DFT (PBEsol) predicts that the (001) face of PbF2 (lead fluoride) (space group #19) (8.0 Å thick film) has an ionization energy of 6.47 eV. WC gives the (0001) face of β-germanium nitride (space group #176) (6.2 Å thick film) an ionization energy of 6.05 eV. HSE06 hybrid DFT predicts that the (11-20) face of HgZnTe2 (space group #160) (8.9 Å thick film) has an ionization energy of 5.52 eV. HSE06@PBE gives the (010) face of Ge5Si (space group #44) (18.2 Å slab, dangling bonds saturated with H) an ionization energy of 4.66 eV.